When an N atom (in C9H24HfN3; bonded to 2 C and Hf) of the adsorbed product of the step Hf(NEtMe)4 → Hf(NEtMe)3* + NEtMe* on pristine TiN (100) facet (areal coverage of 0.86 per square nanometer) is calculated with r2SCAN ΔSCF on r2SCAN+rVV10 geometries (remark: not checked against measurements; the product may have lower forms), the initial-state part of the N 1s shift (relative to N bonded to 2 C and Hf in gaseous Hf(NEtMe)4, after adding the adsorbate-free surface's work function) is 0.80 eV.